Compound & Space group & System & Method & Remark & Result \\
\hline
gas-phase ligand exchange Ni(acac)2 + BH3 → NiH(acac) + BH2OC(CH3)(CHC(CH3)(O)) & - & acac: acetylacetonate & transition-state theory with Eckart tunneling on r2SCAN-D4//ωB97X-D3(BJ) & not checked against measurements; a ground state's spin is unsure & log₁₀ of the rate coefficient in cm³ molecule⁻¹ s⁻¹ at 100 °C in the high-pressure limit -17.4; log₁₀ of the rate coefficient in cm³ molecule⁻¹ s⁻¹ at 200 °C in the high-pressure limit -16.6; log₁₀ of the rate coefficient in cm³ molecule⁻¹ s⁻¹ at 300 °C in the high-pressure limit -16.1; log₁₀ of the rate coefficient in cm³ molecule⁻¹ s⁻¹ at 400 °C in the high-pressure limit -15.6 \\
amorphous mixed oxide of indium, gallium and zinc in the atomic proportions 3:1:2 & - & O atom (bonded to 1 In, 1 Ga and 2 Zn; 2.83 Å from the defect) at interstitial H (charge +1; as a hydroxyl; nearest metals Zn at 2.3 Å, Zn at 2.3 Å, Zn at 2.5 Å, In at 2.6 Å and In at 2.7 Å) & r²SCAN & not checked against measurements; a learned potential made the glass; without the cell's charged background, about 0.2 eV higher per unit of positive charge; with the core hole its sign may differ & O 1s binding energy shift in the initial-state approximation, relative to the O mean in the pristine film -0.35 eV; ΔEB(O 1s, initial state) with respect to the same site in the defect-free cell -0.24 eV \\
the aqueous oxidation of the Si-Si bond of SiF3-Si(SiH3)3 (a cluster model of silicon) by HO2⁻ & - & 3 further explicit waters, etchant at 1 mol/L, multistep oxidation & r2SCAN-D4/SMD//B3LYP-D4 & this method missed its lab check; the change with temperature is unreliable & log10 of the per-bond transition state theory rate in s⁻¹ at 80 °C in 1 M etchant 8.5 \\
MgZnO₂ & Pmc2₁ & substitutional As impurity at the Zn site (As_Zn), ordered alloy & r2SCAN with HSE06 band edges & an unsure finite-size correction; the host's gap may be too narrow & (1+/3+) level relative to the valence band maximum 1.79 eV; (1+/3+) level's depth below the conduction band minimum 2.07 eV \\
gas-phase dissociative ionization e⁻ + HfCl3(OtBu) → HfCl2(OtBu)⁺ + Cl + 2 e⁻ & - & - & r2SCAN-D4//ωB97X-D3(BJ) & not checked against measurements & thermochemical reaction threshold ΔE(0 K) 12.23 eV \\
CCCCC(ads) → CCCC(ads) + C(ads) on mixed-terminated (Al/Ni) NiAl(110) & - & - & rev-vdW-DF2 & this method missed its lab check & activation energy from the adsorbed reactant 1.59 eV \\
gas-phase reaction BiH2(tBu) → BiH + isobutane & - & - & ωB97M(2)//PBE0-D3(BJ) & not checked against measurements; the products need a change of spin & enthalpy of activation at 298 K (one step) 145.8 kJ mol⁻¹ \\
non-crystalline InGaZnO₄ & - & Ga atom (bonded to 4 O; 3.99 Å from the defect) at interstitial H (charge -1; as H on metal; nearest metals In at 1.7 Å, Ga at 1.9 Å, Ga at 2.9 Å, In at 3.4 Å and In at 3.5 Å) & LAK on r2SCAN geometries & such values missed their lab check; a learned potential made the glass; usually not the lowest form at this charge & ⁷¹Ga NMR quadrupolar coupling parameter C_Q 9.3 MHz \\
tetragonal (P42/nmc) HfO₂:Y with Y at a cation-site fraction of 6.25% and compensating V_O at an O-site fraction of 1.56% & - & +3% biaxial strain relative to the polar phase's (001) plane, lowest-energy orientation for this phase, one Hf₃₀Y₂O₆₃ SQS cell & LDA & the same calculation in r2SCAN+rVV10 missed its lab check; the tetragonal cell is distorted, and is tetragonal only on average & one third of the trace of the static dielectric tensor at fixed strain 25.9; clamped out-of-plane static dielectric constant with the c axis lying in the film plane 26.3; minimum principal static dielectric constant (clamped, constant strain) 17.8; ε2^S (static, ε1^S ≤ ε2^S ≤ ε3^S, principal values) 26.2; highest principal component of the static clamped-strain permittivity 33.7 \\
HCl-covered Si(111):H (one H atop each top-layer Si atom, 1.7 adsorbed HCl per nm²) & - & cell area 1.15 nm² & r2SCAN+rVV10 & a rebuilt layer, which a real surface needn't reach & mean Bader charge before modification of surface Si bonded to 1 Cl of the added atoms 0.67 e; average Bader charge on surface Si atoms with 1 added Cl, after surface modification 0.56 e; dbb(Si–Si), mean over intact back bonds, before modification, surface Si bonded to 1 added Cl 2.346 angstrom; avg. Si-Si back bond length, modified surface, intact bonds, surface Si with 1 added Cl 2.340 angstrom \\
AlHCl2 adsorbed on Ir(111) & - & - & optB88-vdW//rev-vdW-DF2 & the same calculation in rev-vdW-DF2 missed its lab check on binding energies; a bond is so stretched that an adsorbate may be little more than its pieces & harmonic Gibbs free energy of adsorption at 10 Pa and 200 °C -1.69 eV; harmonic Gibbs free energy of adsorption at 10 Pa and 300 °C -1.43 eV; harmonic Gibbs free energy of adsorption at 10 Pa and 400 °C -1.18 eV \\
W substituting for one Pd atom in the first layer of the Pd(100) surface & - & - & RPBE on rescaled rev-vdW-DF2 geometries & the same calculation in rev-vdW-DF2 missed its lab check on pure metals & reaction energy ΔE for host + W(s) → W-substituted host + Pd(s) -0.27 eV; segregation energy relative to the equivalent site 3.9 Å below the surface (negative if this site is favored) 1.06 eV \\
sublimation 1/2 Cu2(C8H17N2O)2(s) → CuC8H17N2O(g) (C8H17N2O has SMILES COC(=NC(C)C)[N-]C(C)C) & - & molecular solid, P1̄, 4 f.u. per primitive cell & r2SCAN+rVV10//rev-vdW-DF2 & the same calculation in rev-vdW-DF2 missed its lab check on differences between like compounds & magnitude of the static lattice energy (vibrations neglected) 324.0 kJ mol⁻¹; sublimation enthalpy at 298 K from the static energy with a −2RT correction 319.1 kJ mol⁻¹ \\
gas-phase reaction Zr(OMe)4 + HF → ZrF(OMe)3 + MeOH & - & - & ωB97M-V//PBE0-D3(BJ) & not checked against measurements & reaction enthalpy ΔHr at T = 298 K -49.7 kJ mol⁻¹; reaction Gibbs free energy at 298 K and 1 bar -57 kJ mol⁻¹; reaction Gibbs free energy at 500 K and 1 bar -64 kJ mol⁻¹; reaction Gibbs free energy at 700 K and 1 bar -72 kJ mol⁻¹ \\
L21 Ni₂HfSn & - & r2SCAN-relaxed structure & r2SCAN + Boltzmann transport with a constant mean free path & not checked against measurements & three-axis average of the transverse orbital MR at a field-mean free path product of 100 T nm 0.62 %; three-axis average of the transverse orbital MR at a field-mean free path product of 1000 T nm 38 %; longitudinal orbital MR (three-axis average, field × mean free path = 100 T nm) 0.15 %; longitudinal orbital MR (three-axis average, field × mean free path = 1000 T nm) 2.8 % \\
wurtzite aluminum nitride & P6₃mc & C–H defect pair (C_N–Hᵢ), charge +1, spin 1/2, about Cs symmetry, nucleus: N with 4 Al at 1.85 to 1.92 Å, 3.09 Å from the atom with the most spin, mean of 2 alike & HSE06 & - & smallest-magnitude principal value of the ¹⁴N hyperfine tensor 0.88 MHz; nitrogen-14 hyperfine interaction tensor eigenvalue with the middle absolute value 0.90 MHz; largest-magnitude principal component of the nitrogen-14 hyperfine interaction 8.44 MHz; core spin-polarisation contribution to the ¹⁴N Fermi contact term -2.39 MHz \\
atomic H adsorbed on graphite(0001) & - & surface coverage 0.77 /nm² & rev-vdW-DF2//r2SCAN+rVV10 & not checked against measurements & E_slab+ads − E_slab − E_ads,free -0.95 eV; adsorption energy referenced to half a gas-phase H₂ molecule 1.48 eV \\
gaseous SiOCl2⁻ & - & doublet, anion of: dichlorooxosilicon & ωB97X-D3(BJ) & - & harmonic frequency 1 of 6 (lowest to highest) 162 cm^-1; harmonic frequency 2 of 6 (lowest to highest) 229 cm^-1; harmonic frequency 3 of 6 (lowest to highest) 290 cm^-1; harmonic frequency 4 of 6 (lowest to highest) 428 cm^-1; harmonic frequency 5 of 6 (lowest to highest) 445 cm^-1; harmonic frequency 6 of 6 (lowest to highest) 1142 cm^-1 \\
gaseous Cu(OAc)2⁺ & - & cation of: bis(acetato)copper & ωB97M-V//ωB97X-D3(BJ) & - & GS spin multiplicity 1 \\
CH3N(CH3)CH2CHN(CH3)CH3 adsorbed on Si-terminated NiSi2(111) & - & - & r2SCAN+rVV10//rev-vdW-DF2 & the same calculation in rev-vdW-DF2 missed its lab check & formation energy referenced to gas-phase CH₄, NH₃ and H₂ 5.30 eV \\
Mn on Mo's site in free-standing monolayer 2H-MoSe2 & - & - & r2SCAN+rVV10 & - & q at EF = E_VBM + Eg/2 0.00 e \\
Si dangling bond with two Si and one O back bonds near the interface of Si(001) with a HfO₂/SiO₂ stack & - & 0.6 Å into the Si from interface 1, the upper (001) face of Si against SiO2, total charge 0, reaction: Si• + HF → Si-F + H & HSE06 & one path at one site in one model; the molecule starts bonded to another atom; the released atom ends up bonded, not free; not checked against measurements & barrier for the forward reaction 1.83 eV; reaction energy 0.15 eV \\
gas-phase reaction [BiF3]2 → 2 BiF3 & - & - & a collision-limit estimate on ωB97M-V//PBE0-D3(BJ) & not checked against measurements & log10 of an upper bound on the high-pressure rate constant in s⁻¹ at 200 °C 8.6; log10 of an upper bound on the high-pressure rate constant in s⁻¹ at 300 °C 10.2; log10 of an upper bound on the high-pressure rate constant in s⁻¹ at 400 °C 11.3 \\
non-crystalline In-Zn oxide of metal composition In:Zn = 1:3 & - & In atom (neighbours O at 2.12, 2.12, 2.13, 2.16 and 2.30 Å; nearest metal Zn at 2.86 Å; 4.74 Å from the defect) at an O vacancy (charge +1; the missing O was bonded to 2 In and 2 Zn; nearest metals Zn at 1.8 Å, Zn at 2.3 Å, In at 2.4 Å, In at 2.6 Å and Zn at 2.8 Å) & r²SCAN & a learned potential made the glass; it may ionize in a larger cell; this form is never the stable one in HSE06 & l = 0 component of the spin population in the atom's PAW augmentation sphere 0.006 electrons; p spin population ρp inside the atom's PAW sphere 0.001 electrons; d-projected spin population within the atomic PAW sphere 0.000 electrons \\
ligand-exchange pathway from SiBr₄ + AlH₃ to SiHBr₃ + AlH₂Br in the gas phase & - & - & PW6B95-D3(BJ)//ωB97X-D3(BJ) & not checked against measurements & enthalpy change of the reaction at 298 K -81.8 kJ mol⁻¹ \\
the reaction SiHOC(CH3)(CHC(CH3)(O))* → acac* + SiH* on Mo(321) & - & acac: acetylacetonate & harmonic transition-state theory on optB88-vdW//rev-vdW-DF2 & the same calculation in rev-vdW-DF2 missed its lab check on barriers; no saddle, as the path falls straight to the products & log10 of the forward rate constant in s⁻¹ at 200 °C 13.0; log10 of the forward rate constant in s⁻¹ at 300 °C 13.1; log10 of the forward rate constant in s⁻¹ at 400 °C 13.1; log₁₀(k_−1/s⁻¹), reverse step, per site with θ = 1 for each reacting adsorbate, T = 300 °C 7.3 \\
polar orthorhombic (Pca21) HfO2 & - & (111) film at +1% biaxial strain, single domain, axis 1 the long one and 3 along the polarization as counted from fluorite & r²SCAN & not checked against measurements & effective d33 of a film clamped by its substrate, along the film normal -1.68 pm/V \\
HI adsorbed on a free monolayer of MoS2 & - & coverage 0.72 per nm², intact & r2SCAN+rVV10 & not checked against measurements & E_slab+ads − E_slab − E_ads,free -0.20 eV \\
gas-phase reaction MoOF3 + H2 → Mo(O)HF2 + HF & - & - & PBE0-D3(BJ) & not checked against measurements & reaction enthalpy ΔHr at T = 298 K 61.9 kJ mol⁻¹; reaction entropy at 298 K and 1 bar 15 J/(mol K) \\
gas-phase reaction GaH2F → GaH2 + F & - & - & PBE0-D3(BJ) & - & Ga-F bond distance to the departing ligand in the reactant complex 1.752 angstrom; Wiberg-Mayer bond order to the leaving group (total) 0.70; inverse compliance constant of the breaking bond 393 N/m; q_Bader(leaving ligand) in the reactant -0.74 e; unrelaxed electronic dissociation energy 554 kJ mol⁻¹ \\
Si₀.₅Ge₀.₅(100)-(2×1):H (one H per dimer atom) & - & etch step (*Ge)SiH3 → *GeH + SiH2(g) (SiH2 leaving; once the site has reacted with 2 H2), Si center with initial d(Si–H) = 1.48, 1.48, 1.49 Å and d(Si–Ge) = 2.39 Å, breaking both the 1.48 and 2.39 Å bonds, cell area 1.22 nm² & r2SCAN+rVV10 & its k-points omit Γ, so the gap may be too wide; may include the relief of strain in an etched pit; one random arrangement of the alloy & slab HOMO energy vs. vacuum after reaction, with any gas-phase product removed -5.09 eV; E_LUMO − E_vac of the slab (after the step, any gaseous product desorbed) -3.28 eV \\
α-cristobalite SiO2(101) with 4.9 single silanols per nm² & - & reaction O-H* + Sb(OEt)3 → O-Sb(OEt)2* + EtOH (first ligand exchange), 1.63 nm² cell & HSE06-D3(BJ)//r2SCAN+rVV10 & not checked against measurements & adsorption energy before reaction, E(adsorbed) − E(separated) -1.34 eV; energy of reaction between isolated reactants and isolated products -0.88 eV; overall reaction energy at the best site found, separated reactants to separated products -1.11 eV; energy of reaction from isolated reactants to adsorbed products, before any product desorbs -1.69 eV; desorption energy E_des (gaseous product) 0.80 eV \\